Calculated properties

r2SCAN predicts that Au substituting for Pt (next to 8 Fe, 1 Ni and 3 Pt) in Fe3Co2Pt4Ni (Pmm2) (1 in 16) has a D(E) averaged from about 0.4 eV below to about 0.4 eV above E_F of 0.673 states/eV per atom, a spin polarisation in the vicinity of the Fermi level of -56.19 %, a cell spin magnetic moment of 61.11 μB and a maximum local spin moment of 3.190 μB.
BLYP predicts that the (10-10) surface of hexagonal Li2IrSi3 (P63/mmc, hexagonal) (12.9 Å thick film) (remark: doubtful: it includes the strain energy of another functional's geometry) has a surface energy σ of 0.60 J m⁻².